| crystal | case | theory | remark | electron energy at the peak of the ionization cross section [eV] |
|---|---|---|---|---|
| gaseous S(O)H2 | name: dihydridooxosulfur | binary-encounter-Bethe (BEB) theory on G0W0 levels//ωB97X-D3(BJ) | not checked against measurements | 79 |
| gaseous C2H3F | name: fluoroethylene | binary-encounter-Bethe (BEB) theory on G0W0 levels//ωB97X-D3(BJ) | not checked against measurements | 88 |
| gaseous Si(CH2Ph)F3 | name: (benzyl)trifluorosilane | binary-encounter-Bethe (BEB) theory on G0W0 levels//ωB97X-D3(BJ) | not checked against measurements | 83 |
| gaseous SI | name: sulfur monoiodide | binary-encounter-Bethe (BEB) theory on G0W0 levels//ωB97X-D3(BJ) | not checked against measurements | 56 |
| gaseous C4F10 | name: decafluorobutane | binary-encounter-Bethe (BEB) theory on G0W0 levels//ωB97X-D3(BJ) | not checked against measurements | 121 |
| gaseous SO2Br | name: bromodioxosulfur | binary-encounter-Bethe (BEB) theory on G0W0 levels//ωB97X-D3(BJ) | not checked against measurements | 80 |
| gaseous MgH2 | name: magnesium dihydride | binary-encounter-Bethe (BEB) theory on G0W0 levels//ωB97X-D3(BJ) | not checked against measurements | 46 |
| gaseous InH(OiPr) | name: hydrido(isopropoxo)indium | binary-encounter-Bethe (BEB) theory on G0W0 levels//ωB97X-D3(BJ) | not checked against measurements | 76 |
| gaseous Te(iPr) | name: isopropyltellurium | binary-encounter-Bethe (BEB) theory on G0W0 levels//ωB97X-D3(BJ) | not checked against measurements; a structure keeps a stray imaginary mode | 62 |
| gaseous S(NEtMe)2 | name: bis(ethylmethylamido)sulfur | binary-encounter-Bethe (BEB) theory on Hartree-Fock orbitals with an ωB97M-V threshold | not checked against measurements | 75 |
| gaseous BCpMe2 | name: (cyclopentadienyl)dimethylborane | binary-encounter-Bethe (BEB) theory on Hartree-Fock orbitals with an ωB97M-V threshold | not checked against measurements | 74 |
| gaseous ZnMeCl | name: chloro(methyl)zinc | binary-encounter-Bethe (BEB) theory on G0W0 levels//ωB97X-D3(BJ) | not checked against measurements | 77 |
| gaseous InHEt | name: ethylhydridoindium | binary-encounter-Bethe (BEB) theory on G0W0 levels//ωB97X-D3(BJ) | not checked against measurements | 69 |
| gaseous ZnMe(OMe) | name: methoxo(methyl)zinc | binary-encounter-Bethe (BEB) theory on G0W0 levels//ωB97X-D3(BJ) | not checked against measurements | 86 |